## GeTe [P63mc]
HSE06 with spin-orbit coupling results
excess of the least direct gap over the band gap by HSE06 with spin-orbit coupling: 0.64 eV
narrowing of HSE06's band gap by spin-orbit coupling: 0.17 eV

## silver(I) iodide [No. 225]
HSE06 with spin-orbit coupling results
excess of the least direct gap over the band gap by HSE06 with spin-orbit coupling: 1.70 eV
narrowing of HSE06's band gap by spin-orbit coupling: 0.29 eV